We ran HISS + one-dimensional multiphonon theory with HSE06 coupling on calcium on the indium site in bixbyite In₂O₃ [Ia3̄] (on the In site with 6 O neighbours at a mean 2.18 Å, net spin 1 μB at charge 0 and 0 μB at charge -1) (remark: the same atoms are lower as another defect; the host also self-traps holes; from an extrapolated curve; near or past the s-wave limit, so it only shows fast capture; such values missed their lab check badly, and real capture can be far faster) and found that its direct MPE hole capture cross section at 300 K (initial charge -1) is 2.3e-13 cm².

We ran HISS + one-dimensional multiphonon theory with HSE06 coupling on a nitrogen–nitrogen defect pair (N_O–N_O) in baddeleyite-type HfO₂ (on the O site with 3 Hf neighbours at a mean 2.08 Å and the O site with 3 Hf neighbours at a mean 2.08 Å, net spin 1 μB at charge +1 and 0 μB at charge 0) (remark: it has rearranged away from the named sites; one charge is never the lowest (negative U); other routes probably dominate; such values missed their lab check badly, and real capture can be far faster) and found that its direct non-radiative multiphonon capture cross-section for electrons at 300 K, defect initially in charge state +1 is 1.1e-22 cm².

We ran r2SCAN + one-dimensional multiphonon theory with HSE06 coupling on a hydrogen–aluminum defect pair (Hᵢ–Al_Zr) in HfZrO₄ [Pc] (net spin 1 μB at charge -1 and 0 μB at charge -2, in a metastable form at charge -1) (remark: one charge is never the lowest (negative U); the host also self-traps holes; from an extrapolated curve; near or past the s-wave limit, so it only shows fast capture; depends on where the coupling is taken; such values missed their lab check badly, and real capture can be far faster) and found that its direct MPE hole capture cross section at 300 K (initial charge -2) is 1.4e-12 cm².

When a hydrogen–titanium defect pair (Hᵢ–Ti_Si) in beta-Si₃N₄ (net spin 1 μB at charge 0 and 0 μB at charge -1, in a metastable form at charge 0) is calculated with r2SCAN + one-dimensional multiphonon theory with HSE06 coupling (remark: a lower electronic state was found; one vibration describes it poorly; from an extrapolated curve; other routes probably dominate; such values missed their lab check badly, and real capture can be far faster), the direct MPE hole capture cross section at 300 K (initial charge -1) is 1.3e-16 cm².